First-principles data

PBEsol on HSE06 geometries gives a scandium–carbon defect pair (ScAl–CN) in wurtzite AlN (charge 0, spin 1/2, about C3v symmetry, nucleus: Al with 4 N at 1.88 to 1.89 Å, 4.24 Å from the atom with the most spin, mean of 6 alike) a ²⁷Al nuclear quadrupole coupling constant (NQCC) of 1.36 MHz and an integrated spin magnetization in the atom's Voronoi volume of 0.003 electrons.